First-principles data

1. underdense amorphous InGaZnO₄ of density 5.53 g/cm³, O atom (of a hydroxyl; neighbours Zn at 1.87 Å (which has 4 O), Zn at 1.93 Å (4 O); H at 0.989 Å; 0.99 Å from the defect) at interstitial H (charge +1; as a hydroxyl; nearest metals Zn at 2.4 Å, Zn at 2.5 Å, Zn at 2.7 Å, In at 3.1 Å and Ga at 3.4 Å), 1 eV broadening, energy scale calibrated to ZnO's measured peak: r2SCAN with half a core hole (remark: not checked against measurements; a learned potential made the glass; includes a lasting rearrangement of the glass) σ_peak (O K-edge absorption, 1st of 2 peaks) 0.65 Mb, X-ray absorption cross-section σ at the 2nd of 2 O K-edge peaks 1.32 Mb